Computed values

HSE06 on r2SCAN geometries run on a-InGaZnO4 (cooling rate 270 K/ps), O vacancy holding one H (charge 0; as H on metal; the missing O was bonded to 2 In and 1 Ga; nearest metals In at 2.0 Å, Zn at 2.2 Å, Zn at 2.6 Å, Zn at 2.7 Å and Ga at 2.9 Å) (remark: not checked against measurements; a learned potential made the glass; it may ionize in a larger cell) finished: standard deviation of the whole ESR pattern from In, Ga and H hyperfine splittings = 649.8 mT, standard deviation of the whole ESR pattern from In, Ga and H hyperfine splittings (without the nucleus that adds most) = 12.4 mT, participation ratio of the spin (as a share of a cell of about 170 atoms) = 0.025
HSE06 on r2SCAN geometries run on a-InGaZnO (In:Ga:Zn = 1:3:6), interstitial H (charge 0; as H on metal; nearest metals Zn at 1.7 Å, Zn at 1.7 Å, Zn at 2.8 Å, Zn at 3.0 Å and Zn at 3.1 Å) (remark: not checked against measurements; a learned potential made the glass; the structure isn't a minimum in HSE06; this form is never the stable one in HSE06) finished: standard deviation of the whole ESR pattern from In, Ga and H hyperfine splittings = 9.6 mT, standard deviation of the whole ESR pattern from In, Ga and H hyperfine splittings (without the nucleus that adds most) = 2.1 mT, participation ratio of the spin (as a share of a cell of about 150 atoms) = 0.039